DFT results

Compound & System & Theory & Remark & in-plane lattice constant held at the single-layer value [Å] & Potential step ΔV (upper minus lower vacuum) [mV] & out-of-plane polarization P_2D (positive upward) [pC/m] \\
\hline
multilayer WS$_2$ (layers: 5, stacking: AbA BaB AcA BaB AbA) & site order: bottom to top, uppercase = anion & DFT-LDA & not checked against measurements & 3.131 & 0.0 & 0.000 \\